PBEsol on r²SCAN+rVV10 geometries gives Al_Hf–V_O complex at the 180° (010) domain wall in orthorhombic Pca2_1 Hf0.5Zr0.5O2 (with the tetragonal pattern reversed and the polar layers in register, which is locally Pbca, cations ordered in planes that alternate along c, charge +1, defect at (0, 0, 0) and (0.25, -0.25, 0.25) of the non-polar parent's cell, 3-fold O site, one defect per 53 Å² of wall) (remark: not checked against measurements; uncorrected for its images' field, which can attract the wall) a binding energy of the defect to the domain wall, positive for attraction of -0.002 eV and an absolute energy difference between the two domains of 0.001 eV. LDA on r²SCAN+rVV10 geometries gives Sc in place of Al paired with O in place of N at the 180° domain wall on (10-10) in wurtzite AlN (the zigzag inversion boundary IDB*, charge +1, defect at (0.333, 0.667, 0) and (0.333, 0.667, 0.5) of the non-polar parent's cell, one defect per 93 Å² of wall) (remark: not checked against measurements; uncorrected for its images' field, which can attract the wall) a binding energy of the defect to the domain wall, positive for attraction of 0.143 eV and an absolute energy difference between the two domains of 0.268 eV. LDA on r²SCAN+rVV10 geometries gives a Ga vacancy at the 180° domain wall on (21-30) in wurtzite GaN (IDB*, kink density 1 per 2.5 cells, wall displacement via kink migration, charge -3, wall coverage one defect per 87 Å²) (remark: not checked against measurements; uncorrected for its images' field, which can attract the wall) a binding energy of the defect to the domain wall, positive for attraction of 0.608 eV and an absolute energy difference between the two domains of 0.000 eV. HSE06 on r²SCAN+rVV10 geometries predicts that La_Zr–V_O complex at the 180° (010) domain wall in orthorhombic Pca2_1 ZrO2 (with tetragonal displacements inverted across the wall and no slip of the polar layers, giving local Pbca order, defect associate of charge +1 occupying (0, 0, 0) and (-0.25, -0.25, -0.25) in reduced coordinates of the nonpolar parent, 3-fold coordinated oxygen site, 54 Å² of wall per associate) (remark: not checked against measurements; the defect changes its form as the wall passes; a layer can be half reversed, so the wall's places are only nominal; uncorrected for its images' field, which can attract the wall) has a binding energy of the defect to the domain wall, positive for attraction of -0.019 eV.